Calculated properties

HSE06 on r2SCAN geometries predicts that an O atom (bonded to 1 In, 1 Ga and 2 Zn at 1.95 to 2.37 Å) in a-InGaZnO4 obtained at a quenching rate of 270 K ps⁻¹ (sample 4, generated by quenching, no defect introduced) (remark: such values missed their lab check; a learned potential made the glass) has a nuclear quadrupole coupling constant C_Q of ¹⁷O of -2.74 MHz.